## Sr4Al6WO16 in I-43m
HSE06 hybrid DFT results
theoretical minimum vertical gap between the valence and conduction bands: 5.22 eV

## Cs2Ta3W3Te4S8 in Pmm2
r2SCAN meta-GGA results
V/N: 27.6 Å³/atom

## Ni6GaGe2Sb in P3m1
r2SCAN meta-GGA results
incompressibility: 166 GPa

## SrGdCuSe3 in Pnma
r2SCAN+rVV10 results
modulus of rigidity (G): 29 GPa
Young's modulus: 73 GPa